Computed values

CdSnS2 (R3m) (-1.5% strain applied along the [1-100] axis) was studied in PBE0@PBE, where its calculated smallest direct gap equals 1.098 eV.